DFT results

the P6₃mc phase of ZnO with 1.39% of its zinc atoms replaced by titanium (5.9×10²⁰ cm⁻³) (neutral dopants in a periodic supercell, undoped r2SCAN lattice parameters, without SOC) was studied in TASK on r²SCAN geometries (remark: the same calculation in HSE06 missed its lab check), where its optical band gap widening of the undoped host with the same number of electrons in the rigid-band model equals 1.281 eV, its optical mass for the same number of electrons added to the frozen bands of the undoped host equals 0.460 m₀ and its rigid-band unscreened plasma energy of the pristine host at equal electron density equals 1.88 eV. Within HISS, Hf on Si's site next to a vacancy of N in β-Si3N4 (space group P63/m) (on the N site with 3 Si neighbours at a mean 1.73 Å, net spin 0 μB at charge +1 and 1 μB at charge 0) is found to have a ΔQ (+1/0) of 2.26 amu^½ Å and a maximum atomic displacement between charge states +1 and 0 of 0.15 angstrom. Within DFT-r2SCAN, Be+Sn co-substituted GaN in the zinc blende structure (cation site fractions: Be 4.17%, Sn 4.17%) (no applied stress, one SQS realization with cell contents Ga44Be2Sn2N48) (remark: not checked against measurements) is found to have a lattice constant a of 4.498 angstrom. Within DFT-r2SCAN, cubic GaSb (gallium(III) antimonide) (space group F-43m, no. 216) (relaxed (111)[11-2] shear, constant hydrostatic P = 4 GPa, stress and strain measured from the pressurized state) is found to have a shortest interatomic distance d(Ga–Sb) at the highest stress for pairs that were neighbours before straining of 2.59 angstrom and a largest separation of initially neighbouring gallium and antimony atoms at the highest stress reached of 2.64 angstrom.